r2SCAN run on ZnBe2Se3 (space group Cc, #9) finished: static dielectric constant = 8.3
PBEsol run on Mo5Nb3 (space group Amm2, #38) finished: lowest optical phonon at the zone centre (negative if imaginary) = 146.2 cm⁻¹, electron-phonon coupling constant λ = 0.287, electrons' mean free path at 300 K = 15.29 nm